Computed values

According to r²SCAN, CPtTi₂V (P4/mmm) has a calculated band gap of 0.00 eV.

At the r²SCAN level, ordered ZnTe₀.₂Se₀.₈ (I-4m2) shows a mh (∥ ab) of 0.45 m0 and a hole effective mass along [001] of 1.9 m0.

According to r2SCAN+U+rVV10, Cl₆KMgMo (P-31c) has a shortest Mo–Cl bond length of 2.47 Å, a shortest Mg–Cl bond length of 2.50 Å and a shortest K–Cl bond length of 3.07 Å.

At the r²SCAN level, sodium yttrium diphosphate (P2₁) shows a me* (15° from [100]) of 0.52 m0, a conduction-band effective mass along b of 0.56 m0 and an electron m* at 15° relative to the a–b plane normal of 0.60 m0.

According to r2SCAN+rVV10, AlS₂Sn (P3m1) has a DOS at EF with SOC of 0.13 per eV per atom.

According to r2SCAN shifted to the HSE06 gap + spin-orbit coupling, Sb2Te3 (C2/m) has an index of refraction along b at a wavelength of 589 nm of 4.70, a refractive index at 589 nm in a direction 28° from the a axis of 3.27 and a principal index of refraction at λ = 589 nm with vibration direction 33° from c of 5.96. As measured, Sb2Te3 (trigonal, R-3m) has a refractive index of 9.

According to HSE, C5H11NO (P21/c) has a calculated band gap of 6.82 eV.

According to r2SCAN + spin-orbit coupling, C6H7BrN2O3Pb (P21/c) has a spin-orbit-induced spin splitting in the valence band of 0.00 meV, a valence-band spin-splitting constant of 0.00 eV Å, a conduction band spin-splitting energy of 0.00 meV and a k-linear conduction-band spin-splitting coefficient of 0.00 eV Å.

According to r²SCAN, CuZn₅Zr (P4/mmm) has a mean Bader charge on zirconium atoms of 1.37 e, a mean Bader charge on copper atoms of -0.47 e and a mean Bader charge on zinc atoms of -0.18 e.

At the r2SCAN+rVV10 level, GdSb₂ (Cmce) shows a Gd-5d N(EF) per eV per Gd atom of 0.14, a Gd-4f N(EF) per eV per Gd atom of 0.033, a Sb-5s N(EF) per eV per Sb atom of 0.022 and a Sb-5p N(EF) per eV per Sb atom of 0.25.

At the r²SCAN level, Ti4AuC2 (Cmcm) shows an elastic stiffness constant C44 of 85.4 GPa, an elastic stiffness constant C55 of 117 GPa and an elastic stiffness constant C66 of 141 GPa.

At the r²SCAN level, C40 HfSn₂ shows a mean Bader charge on hafnium atoms of 1.25 e and a mean Bader charge on tin atoms of -0.63 e.

According to r2SCAN+U, Ba2La2MnW2O12 (R-3m) has a mean Bader charge on barium atoms of 1.63 e, a mean Bader charge on lanthanum atoms of 2.21 e, a mean Bader charge on manganese atoms of 1.57 e, a mean Bader charge on tungsten atoms of 3.15 e and a mean Bader charge on oxygen atoms of -1.29 e.

At the r²SCAN level, Ag₅In₃ (Cmmm) shows a plasma frequency of 7.47 eV, a √⟨v_F²⟩ of 11.6 ×10⁵ m/s, a product of resistivity and mean free path of 10.8 ×10⁻¹⁶ Ω m², a smallest intraband plasma frequency of 7.05 eV, a maximum plasma frequency of 7.77 eV and a resistivity scaling figure of merit ρλ for the best axis of 10.2 ×10⁻¹⁶ Ω m².

At the r2SCAN+rVV10 level, Sb2XeF16 (P-1) shows a shortest Xe–F bond length of 1.82 Å and a shortest Sb–F bond length of 1.86 Å.

According to r²SCAN, AsMgZr (P4/nmm) has a σ_abs/V for a small spherical nanoparticle in water at λ = 400–700 nm of 12 μm²/μm³ and a σ_abs/V for a small spherical nanoparticle in water at λ = 700–1350 nm of 8.2 μm²/μm³.

At the r²SCAN level, Ta6Rh5Ir (Immm) shows a mean interband ε″ (800–2500 nm) of 20.

At the r²SCAN level, Cu₃S₃SeSn (Cm) shows a 3d orbital population per Cu atom (occupied states) of 9.7, an occupied Cu 3d band centre relative to EF of -2.15 eV, a 5s orbital population per Sn atom (occupied states) of 1.3, an occupied Sn 5s band centre relative to EF of -8.53 eV, a 5p orbital population per Sn atom (occupied states) of 2.0 and a 4p orbital population per Se atom (occupied states) of 4.7.

At the r²SCAN level, ordered TiTa₀.₅Nb₀.₅ (Cmcm) shows a d ln M/d ln V of 1.31 and a bulk modulus −V(∂P/∂V) of 143 GPa.

According to r²SCAN, Ca₂Ge₃SiZn₄ (P-4m2) has an interband part of Im ε(ω) at a photon energy of 3 eV of 24 and an interband part of Im ε(ω) at a photon energy of 5 eV of 6.9.

At the r2SCAN+U+rVV10 level, Br₄CrIn₂ (I4/mmm) shows a total magnetic moment per atom of 0.57 μ_B/atom.

At the r²SCAN level, ScCoAl (Amm2) shows a calculated density of 4.66 g/cm3.

According to r²SCAN, BaLa2Ag3 (P4/mmm) has an elastic stiffness constant C11 of 56.5 GPa, an elastic stiffness constant C12 of 35.1 GPa, an elastic stiffness constant C13 of 33.3 GPa, an elastic stiffness constant C33 of 63.6 GPa, an elastic stiffness constant C44 of 16.2 GPa and an elastic stiffness constant C66 of 21.2 GPa.

According to r2SCAN+rVV10, AsBiLa₄Te₂ (P2/m) has a 5d orbital population per La atom (occupied states) of 2.1, a 4f orbital population per La atom (occupied states) of 0.2, an occupied La 4f band centre relative to EF of -2.06 eV, a 6s orbital population per Bi atom (occupied states) of 1.5, an occupied Bi 6s band centre relative to EF of -10.87 eV and a 6p orbital population per Bi atom (occupied states) of 3.6.